First-principles data

Task: estimate the hybrid DFT (HSE06) result for tetragonal trizinc diphosphide (-1% biaxial strain in the (001) plane).
Answer: a 8.008 Å, unit cell dimension c 11.51 Å, crystal density 4.644 g/cm³, average nearest-neighbour interatomic distance 2.357 Å, shortest bond length from P to its first coordination sphere 2.325 Å and distance from phosphorus to the furthest atom in its first coordination sphere 2.587 Å
In experiments on unstrained Zn3P2 (P42/nmc), the density is 4.55 g/cm³ (288 to 298 K). In experiments on unstrained Zn3P2 (tetragonal, P42/nmc), a = 8.097, c = 11.45 Å.